Simulation summary

| Crystal | Symmetry | Functional | Formation energy [eV per atom] |
|---|---|---|---|
| InBaHO$_2$ | P4/mmm | DFT-r2SCAN | -1.78 |